Simulation summary

Within rev-vdW-DF2, an ultrathin sheet of PbI2 (space group Cmce) (1 monolayer) is found to have an electron affinity of 3.98 eV.
AlCaLiF6 (11-20) (space group P312) (5.0 Å thin film) was studied in PBE+D3, where its electron affinity equals 2.23 eV.